First-principles data

Calculations on Ti<sub>3</sub>AgS<sub>6</sub> (R-3) with r²SCAN yield a formation enthalpy of -1.38 eV/atom.

With HSE06+D3(BJ), we obtain for a free-standing 2D crystal of HfTa<sub>2</sub>TiSe<sub>8</sub> (Cm) (1 monolayer) (remark: doubtful: it includes the strain energy of another functional's geometry) a formation enthalpy of -0.94 eV/atom.

Calculations on MoRu2Al (P4/mmm) with GGA-PBEsol yield a formation enthalpy of -0.35 eV/atom.

Calculations on InB<sub>3</sub>N<sub>4</sub> (P3m1) with mBEEF (remark: doubtful: it includes the strain energy of another functional's geometry) yield a formation enthalpy of -0.31 eV/atom.